MACE-MPA-0 (machine-learned potential) run on Zr3TiTa6Si8 (P1) finished: volume = 17 Å³/atom
vdW-DF-C09 run on RbLiHfF₆ (P312, No. 149) (remark: without LO-TO splitting) finished: highest zone-center phonon = 581 cm-1
rVV10 run on C₂₀F₁₈ (C2, No. 5) (remark: without LO-TO splitting) finished: highest zone-center phonon = 1619 cm-1
PET-MAD-S 1.6 (machine-learned potential) run on Mg₂CdZnTe₄ (Cm, No. 8) finished: shear modulus (Hill average) = 15.23 GPa, Young's modulus (Hill average) = 40.35 GPa, Poisson's ratio (Hill average) = 0.325, longitudinal speed of sound in a polycrystal = 3.541 km/s, transverse speed of sound in a polycrystal = 1.803 km/s, elastic Debye temperature = 188.2 K
MACE-MPA-0 (machine-learned potential) run on Zr₄N₃ (R3m, No. 160) finished: elastic constant C44 = 40.04 GPa, Poisson's ratio (Hill average) = 0.328, longitudinal speed of sound in a polycrystal = 6.340 km/s, transverse speed of sound in a polycrystal = 3.211 km/s, elastic Debye temperature = 444.0 K
DFT-PBEsol run on Ba₃SSe₂ (P3̄m1, No. 164), +2% biaxial strain parallel to (112̄0), zero out-of-plane strain finished: energy relative to the unstrained cell = 7.543 meV/atom, mean in-plane stress, positive in tension = 1.798 GPa
DFT-PBEsol run on Pd₁₂CoSn₃ (P4/mmm, No. 123) finished: magnetic moment = 0.2 μB/atom
DFT-PBEsol run on SnGe3C6 (R3m) finished: theoretical band gap = 0.0 eV
PET-MAD-S 1.6 (machine-learned potential) run on BaSrMg₂Zn₂N₄ (Amm2, No. 38) finished: formation energy = -0.4 eV/atom
GFN1-xTB (tight binding) run on Ga₆PAs₅ (R3, No. 146) (remark: without LO-TO splitting) finished: highest zone-center phonon = 297 cm-1
DFT-PBEsol run on MoFe₃ (Pmmn, No. 59) finished: reflectance at 589 nm = 66.93 %, refractive index at 589 nm = 4.415, extinction coefficient at 589 nm = 4.907, refractive index at 193 nm = 0.805, extinction coefficient at 193 nm = 2.546
DFT (r2SCAN) run on Al8Sb7As (Fmm2) finished: hole mass (harmonic mean over directions) = 0.207 m_e, shear modulus (Hill average) = 33.63 GPa, Young's modulus (Hill average) = 84.53 GPa, Poisson's ratio (Hill average) = 0.257, Vickers hardness (empirical estimate) = 5.079 GPa